crystal, space group, system, theory, result
triclinic Fe6K2O11, "P1, no. 1", -, DFT-r2SCAN, net magnetization 0.03 μ_B/atom
tetragonal In3Co, "P42/mnm, no. 136", -, DFT-PBE, net magnetization 0.00 μ_B/atom
orthorhombic Fe4Ni3Li4O11, "Imm2, no. 44", transition: Néel, r2SCAN+U linear response, T_N^MFA (linear response) 735 K
LuIrSi, Pnma, -, DFT-PBE, enthalpy of formation -1.08 eV atom⁻¹